Crystal, Space group, Case, Theory, Result
rhombohedral Li2ZrN2 (lithium zirconium nitride), R-3m, -, r2SCAN, average volume per atom 10.5 A^3/atom
tetragonal V2O5 (vanadium pentoxide), P42/m, (110) face, r²SCAN+U+rVV10, surface energy per unit area 0.32 J/m²
hexagonal BaPt2Au3, P6/mmm, point defect V_Pt[0], r²SCAN with the RPA's correction, Pt vacancy formation energy with RPA correction 0.44 eV
monoclinic Ba3PdV4(PO4)8, C2/m, -, r²SCAN+U, shear modulus 46 GPa; Young modulus 115 GPa
CsZr2As2N, I4/mmm, -, r2SCAN, average volume per atom 25.6 A^3/atom
tetragonal Li3In2AlTe6, I-42d, -, r²SCAN+rVV10, mass per unit volume 4.56 g/cc; decomposition energy ΔEd (compound minus competing phases) 0 meV/atom; cohesive energy 3.18 eV/atom
TiPdPt2, P4/mmm, -, r2SCAN, average volume per atom 14.9 A^3/atom
tetragonal InGaAl2Sb4, I-42m, -, r2SCAN, mass per unit volume 4.92 g/cc; decomposition energy ΔEd (compound minus competing phases) 6 meV/atom; cohesive energy 3.08 eV/atom